First-principles data

crystal, case, method, remark, IP [eV]
GaSe, sheet, MS2, -, 6.05
BiSbTe3, sheet, DFT (r2SCAN), -, 5.25
Bi2Te2Se, "sheet, +3% biaxial strain in its plane", PBE+D3(BJ), doubtful, 6.05
CrOCl, sheet, DFT (r2SCAN), -, 6.34
TiSnS4, "sheet, on the lattice of ZrSnS4", DFT (r2SCAN), -, 6.91
ZrSn2PtSe8, "sheet, +1.5% biaxial strain in its plane", DFT (PBEsol), -, 5.86
ZnSn2O3, sheet, DFT (LDA), -, 4.87
As2Te3, sheet, DFT (PBE), -, 4.78
BiSbS3, sheet, DFT (PBE), -, 5.95
TiSn2S6, "sheet, +2.25% biaxial strain in its plane", TPSS, -, 6.68
FePTe3, "sheet, +1% uniaxial strain in its plane, at right angles to a shortest lattice vector", DFT (LDA), -, 4.93
In2TeSe, "sheet, +2% biaxial strain in its plane", SCAN, -, 5.40
TlGaTe2, "sheet, -0.75% uniaxial strain in its plane, at right angles to a shortest lattice vector", DFT (PBEsol), doubtful, 4.67
CdI2, sheet, PBE+D2, -, 6.27
BiGe2SbS5, sheet, DFT (PBE), doubtful, 5.68
SnPtSe4, "sheet, -1.5% biaxial strain in its plane", DFT (r2SCAN), -, 5.72
SnBiSbSe4, sheet, DFT (PBEsol), doubtful, 5.41
NiPO3, "sheet, on the lattice of TiPO3", DFT (PBEsol), -, 7.10
MoS2, "sheet, +1% biaxial strain in its plane", DFT (PBE), -, 5.85
ZnGa2Se4, sheet, PBE+D3, -, 4.68
Pt3SeS5, sheet, DFT (PBEsol), doubtful, 6.35
SbNbC2, sheet, HSE06@PBE, doubtful, 6.13
Sn2Ge2SeTe3, "sheet, +1.6% biaxial strain in its plane", rev-vdW-DF2, doubtful, 4.29
GeSe, sheet, MS2, -, 4.31
MoSSe, "sheet, -3% biaxial strain in its plane", SCAN, -, 5.67
Pt3TeS2Se3, "sheet, -1% biaxial strain in its plane", DFT (LDA), -, 5.78
Hf2Zr3S10, "sheet, +2.4% biaxial strain in its plane", HSE06@PBE, -, 7.15
ScBiSb2Te6, sheet, DFT (PBEsol), doubtful, 5.38
WSSe, "sheet, +1.2% biaxial strain in its plane", HSE06@PBE, doubtful, 5.98
BiInSe3, "sheet, +0.75% biaxial strain in its plane", PBEsol+D3, doubtful, 5.74
GeSb2SeTe3, sheet, HSE06@PBE, "doubtful: the step to a band edge, which was taken from another method's bands, may not hold here", 4.54
MgP2SnS6, "sheet, +1.6% biaxial strain in its plane", DFT (r2SCAN), -, 6.02